Computed values

At the PBEsol level, a (100)-oriented NiCoLaP2 surface (space group I-4m2) (t_film = 5.7 Å) shows a density of states N(E) averaged over approximately E_F ± 0.2 eV of 0.647 states/eV per atom.

According to PBEsol+DMFT, an aluminum-on-copper substitution (AlCu) in MnCu6O8 (space group I4/mmm) (substitution level 1/12) has a maximum PM-phase persistent d-shell moment of 3.963 Bohr magnetons and a largest instantaneous d-shell moment m_inst of 4.034 Bohr magnetons.